{"formula": "Ga5InPAs5", "sg": "Pm", "case": "neutral fluorine interstitial, 24-atom supercell, elemental reference states", "xc": "SCAN+rVV10", "remark": "doubtful: it includes the strain energy of another functional's geometry", "defect formation energy [eV]": -1.96}
{"formula": "CuLaBaS2Se", "sg": "Cmcm", "case": "neutral selenium-on-sulfur antisite defect, 36 atoms per supercell", "xc": "B3PW91", "theoretical widest gap in the density of states around EF [eV]": 2.726, "theoretical energy of the lowest unoccupied state relative to the highest occupied state [eV]": 2.726}
{"formula": "Sn2PbSSe2(110) slab", "sg": "I4/mmm", "case": "11.8 Å thick", "xc": "PBEsol", "surface energy [J/m^2]": 0.23}
{"formula": "CaBaSb", "sg": "P4/nmm", "xc": "LDA", "theoretical bandgap [eV]": 0.00}
{"formula": "Ga2InTeSe2", "sg": "P1", "case": "neutral vacant tellurium site (next to 3 Ga), 36-atom supercell, elemental reference states", "xc": "PET-OMat-S+D3(BJ) (machine-learned potential)", "defect formation energy [eV]": 2.03}
{"formula": "stannite SnHgCu2Se4", "case": "substitutional bismuth impurity at the tin site, site fraction 1/5", "xc": "r2SCAN", "remark": "doubtful", "ΔE_sub [eV]": 0.90}
{"formula": "HgIn4Te3", "sg": "P2/c", "xc": "BEEF-vdW", "average DOS within approximately ±0.4 eV of the Fermi level [states/eV per atom]": 0.361}
{"formula": "C40 niobium disilicide(11-20) slab", "case": "4.0 Å thick", "xc": "LDA", "E_vac − EF [eV]": 4.39, "expt.": "NbSi2 (P6222): work function = 4.2 eV"}
{"formula": "Co2FeB(010) slab", "sg": "Pnma", "case": "13.0 Å thick", "xc": "r2SCAN", "E_vac − EF [eV]": 4.05}
{"formula": "lanthanum orthoniobate(010) slab", "sg": "Cmc21", "case": "14.6 Å thick", "xc": "SCAN+rVV10", "E_vac − E_CBM [eV]": 3.02}
{"formula": "Ni3Co8Fe(10-10) slab", "sg": "P-31m", "case": "7.4 Å thick", "xc": "HSE06", "remark": "doubtful: the run may have ended in a false, metastable or unconverged electronic or spin state", "E_vac − EF [eV]": 4.32}
{"formula": "In4Al3P7", "sg": "R3m", "xc": "r2SCAN0", "theoretical widest gap in the density of states around EF [eV]": 2.613, "theoretical energy of the lowest unoccupied state relative to the highest occupied state [eV]": 2.613}
{"formula": "Zn2Ir2LaB", "sg": "P4/mmm", "case": "neutral zinc-on-boron antisite defect, 24 atoms per supercell", "xc": "r2SCAN+D3(BJ)-ATM", "average DOS within approximately ±0.4 eV of the Fermi level [states/eV per atom]": 0.309}
{"formula": "InAgY4", "sg": "P4/mmm", "xc": "PBEsol", "C33 [GPa]": 77.82, "C44 [GPa]": 47.03, "ν (Hill average)": 0.284, "vL (polycrystal) [km/s]": 3.960, "transverse wave speed cT in a polycrystalline solid [km/s]": 2.176, "elastic Debye temperature θD [K]": 241.1}
{"formula": "Au2RbAsS4(100) slab", "sg": "I222", "case": "9.3 Å thick", "xc": "PBEsol+D3", "E_vac − E_CBM [eV]": 4.21}
{"formula": "Al4InN4Sb", "sg": "I-4", "xc": "HSE06", "theoretical bandgap [eV]": 1.94}
{"formula": "Ca3MnN4", "sg": "Pmn21", "case": "Na substituting for Ca (site 1 of 2), 1 in 12", "xc": "r2SCAN", "ΔE_sub [eV]": 1.98}
{"formula": "Hg2Cd4S3Se3", "sg": "Pmm2", "case": "neutral vacant cadmium site (site 4 of 4), 24-atom supercell, elemental reference states", "xc": "SOGGA11", "defect formation energy [eV]": 3.65}
{"formula": "BiSnAu(11-20) slab", "sg": "P3m1", "case": "4.2 Å thick", "xc": "HSE06", "E_vac − EF [eV]": 4.45}
{"formula": "SnTaSSe3", "sg": "Pm", "case": "2D form, 2L", "xc": "LDA", "remark": "doubtful", "E_vac − EF [eV]": 5.47}
{"formula": "Zn2Cu2Ca", "sg": "I4/mmm", "case": "substitutional gallium impurity at the zinc site, site fraction 1/10", "xc": "vdW-DF", "average DOS within approximately ±0.4 eV of the Fermi level [states/eV per atom]": 0.446}
{"formula": "CdSe", "sg": "P42/mnm", "case": "(001) surface, 8.6 Å film", "xc": "r2SCAN", "ionisation energy [eV]": 6.05, "expt.": "CdSe (P63mc): ionisation energy = 6.65 eV"}
{"formula": "BiIn5Mg2", "sg": "Pbam", "xc": "r2SCAN", "average DOS within approximately ±0.4 eV of the Fermi level [states/eV per atom]": 0.408}
{"formula": "Al2YLa", "sg": "Fm-3m", "case": "substitutional lead impurity at the aluminum site, site fraction 1/16", "xc": "LDA", "average DOS within approximately ±0.4 eV of the Fermi level [states/eV per atom]": 0.497}